Computed values

Task: estimate the PBEsol+DMFT result for epsilon-FeSi.
Answer: largest screened d-shell local moment in the paramagnetic phase 0.289 μ_B and maximum equal-time d-shell moment 1.621 μ_B

Q: What does BEEF-vdW give for Al_Si in Pu3Si2 (space group P4/mbm, tetragonal) (substitution level 1/12)?
A: The D(E) averaged from about 0.4 eV below to about 0.4 eV above E_F is 2.768 states/eV per atom, the spin polarization near the Fermi level is 77.22 %, the total magnetic moment per cell is 101.7 μ_B and the maximum atom-resolved spin moment is 5.472 μ_B.

Q: What does r²SCAN+D3(BJ) give for the (110) surface of Hf4CuZn3 (space group P4/mmm) (6.8 Å film)?
A: The work function φ is 4.30 eV.

Task: estimate the r2SCAN result for the Ca3MgIn4 (110) surface (space group P4/mmm, tetragonal) (thickness t = 10.5 Å).
Answer: avg. NN distance r_NN 3.200 Å and minimum atomic pair distance r_min 3.021 Å